crystal, space group, case, method, remark, result
P4₂/mnm SnO₂(110)/I4/mmm Ba₂ZrO₄(001) interface, -, -, r2SCAN+rVV10, -, work per unit area to separate the interface into two free surfaces 1.03 J m⁻²; shortest interfacial contact distance 1.96 Å; interface dipole potential step ΔV 2.37 eV
Fm-3m Au(111) on P63mc PbI2(0001), -, -, r2SCAN+rVV10 with HSE06 band edges, this method failed a lab check: a barrier's change between two metals on one substrate, electron injection barrier 0.0708 eV; hole injection barrier 2.13 eV
"Fm-3m PbTe(110) on top of F-43m BeSe(110), coincidence cell 2", -, -, r2SCAN+rVV10 with HSE06 band edges, -, valence band lineup (PbTe measured from BeSe) 1.16 eV; conduction band lineup (PbTe measured from BeSe) -1.80 eV
interface between TiAl(101) and S-terminated Ti₂SC(0001) (211 MAX type), -, -, r2SCAN+rVV10, -, reversible work per unit area to separate the interface into two free surfaces 2.90 J m⁻²; work of adhesion (capped at twice the metal surface energy) 2.90 J m⁻²; Young–Dupré contact angle 65.3 deg; equilibrium interfacial distance d_0 1.90 Å
junction between Si₀.₄₀₆₂₅Ge₀.₅₉₃₇₅ and Si₀.₅₆₂₅Ge₀.₄₃₇₅ on a (001) Si₀.₅Ge₀.₅ substrate, -, -, HSE06 with spin–orbit coupling, -, conduction band lineup (Si₀.₅₆₂₅Ge₀.₄₃₇₅ measured from Si₀.₄₀₆₂₅Ge₀.₅₉₃₇₅) -0.140 eV; valence band lineup (Si₀.₄₀₆₂₅Ge₀.₅₉₃₇₅ measured from Si₀.₅₆₂₅Ge₀.₄₃₇₅) 0.140 eV; computed band gap of Si₀.₄₀₆₂₅Ge₀.₅₉₃₇₅ 0.955 eV; computed band gap of Si₀.₅₆₂₅Ge₀.₄₃₇₅ 0.955 eV
Fm-3m SrF₂(111)/R-3m Cs₂O(0001) interface, -, -, r2SCAN+rVV10, -, work per unit area to separate the interface into two free surfaces 0.229 J m⁻²; shortest interfacial contact distance 3.51 Å; interface dipole potential step ΔV 0.321 eV
Fm-3m CaF2(111) on Fm-3m CaO(100), -, -, r2SCAN+rVV10, -, work per unit area to separate the interface into two free surfaces 0.704 J m⁻²; shortest interfacial contact distance 2.32 Å; interface dipole potential step ΔV 0.578 eV
ZnGa₂GeP₄, #111, (101) face, r2SCAN, may be polar, surface energy 0.94 J m⁻²